Computed values

hexagonal indium metal(101̄0) surface (P6₃/mmc), 5.7 Å thin film by PBEsol -> WF 4.14 eV; vs measured: In (I4/mmm): work function 4 eV